Calculated properties

Within HSE06-D3(BJ)//r²SCAN+rVV10, the reaction O-H* + BCl3 → O-BCl2* + HCl (first ligand exchange) on amorphous InGaZnO4 with 6.9 OH per nm² (1.16 nm² cell) (remark: one patch of a glass that a learned potential made) is found to have a calculated gap of the thin slab with its surface states (before the step) of 3.01 eV, a highest occupied level of the slab (before the step, relative to vacuum) of -6.69 eV and a lowest unoccupied level of the slab (before the step, relative to vacuum) of -3.68 eV. Within r²SCAN+rVV10, the band of the symmetric Si-F stretch of F bonded to Si (one mode per cell) on amorphous SiO2 with 4.1 F per nm² (1.5 nm² cell) (remark: such values missed their lab check in r2SCAN+rVV10; one small patch, and a learned potential made the glass) is found to have a harmonic wavenumber of 909 cm-1.